## Hf2AuP in R-3m, no. 166
r2SCAN results
elastic constant (C11): 213 GPa
elastic constant (C12): 85.6 GPa
elastic constant (C13): 117 GPa
elastic constant (C33): 217 GPa
elastic constant (C44): 93.1 GPa
elastic constant (C14): 38.4 GPa

## Y6FeIn2 in P-62m, no. 189
r2SCAN results
elastic constant (C11): 90.1 GPa
elastic constant (C12): 36.1 GPa
elastic constant (C13): 40.4 GPa
elastic constant (C33): 75.9 GPa
elastic constant (C44): 38.3 GPa

## HfNbIr6 in P4/mmm, no. 123
r2SCAN results
elastic constant (C11): 610 GPa
elastic constant (C12): 121 GPa
elastic constant (C13): 225 GPa
elastic constant (C33): 514 GPa
elastic constant (C44): 249 GPa
elastic constant (C66): 144 GPa

## Rh7Ir3 in C2/m, no. 12
r2SCAN results
elastic constant (C46): 1.3 GPa

## CaBiMn2O6 in Pmn21, no. 31
r²SCAN+U results
elastic constant (C11): 240 GPa
elastic constant (C12): 135 GPa
elastic constant (C13): 171 GPa
elastic constant (C22): 249 GPa
elastic constant (C23): 114 GPa
elastic constant (C33): 248 GPa

## In5As3Se3 in Pmm2, no. 25
r²SCAN+rVV10 results
elastic constant (C44): 19.8 GPa
elastic constant (C55): 27.1 GPa
elastic constant (C66): 6.4 GPa

## Y4Mg3Rh2 in P2/m, no. 10
r2SCAN results
elastic constant (C44): 32.5 GPa
elastic constant (C55): 31.0 GPa
elastic constant (C66): 28.2 GPa
elastic constant (C15): 4.5 GPa
elastic constant (C25): 5.2 GPa
elastic constant (C35): 4.6 GPa

## Sr5Si2As in I4/mcm, no. 140
r2SCAN results
elastic constant (C11): 81.6 GPa
elastic constant (C12): 16.6 GPa
elastic constant (C13): 20.5 GPa
elastic constant (C33): 52.7 GPa
elastic constant (C44): 25.0 GPa
elastic constant (C66): 31.3 GPa

## Pb(N3)Cl in P21/m
r2SCAN results
elastic constant (C46): 3.0 GPa

## rhombohedral CaC6
r2SCAN results
elastic constant (C11): 757 GPa
elastic constant (C12): 84.6 GPa
elastic constant (C13): 36.8 GPa
elastic constant (C33): 144 GPa
elastic constant (C44): 23.0 GPa
elastic constant (C14): 0.9 GPa

## BiMg2GaO6 in R3, no. 146
r2SCAN results
elastic constant (C11): 293 GPa
elastic constant (C12): 118 GPa
elastic constant (C13): 96.2 GPa
elastic constant (C33): 270 GPa
elastic constant (C44): 83.0 GPa
elastic constant (C14): 7.8 GPa

## MgV2O4 in P1
r²SCAN+U results
elastic constant (C11): 284 GPa
elastic constant (C12): 131 GPa
elastic constant (C13): 117 GPa
elastic constant (C22): 276 GPa
elastic constant (C23): 122 GPa
elastic constant (C33): 306 GPa

## dilithium peroxide in C2/m, no. 12
r2SCAN results
elastic constant (C44): 36.8 GPa
elastic constant (C55): 64.4 GPa
elastic constant (C66): 22.1 GPa
elastic constant (C15): -20.7 GPa
elastic constant (C25): 2.2 GPa
elastic constant (C35): 4.0 GPa

## Cu3(P2O7)2 in P21/c, no. 14
r2SCAN results
elastic constant (C44): 38.0 GPa
elastic constant (C55): 47.2 GPa
elastic constant (C66): 31.0 GPa
elastic constant (C15): 9.2 GPa
elastic constant (C25): 1.5 GPa
elastic constant (C35): 16.6 GPa

## ZnInAsSe in R3m, no. 160
r²SCAN+rVV10 results
elastic constant (C11): 104 GPa
elastic constant (C12): 42.4 GPa
elastic constant (C13): 36.6 GPa
elastic constant (C33): 113 GPa
elastic constant (C44): 23.8 GPa
elastic constant (C14): -9.4 GPa

## CuNi(SO4)2 in P21/c
r²SCAN+U results
elastic constant (C46): -0.4 GPa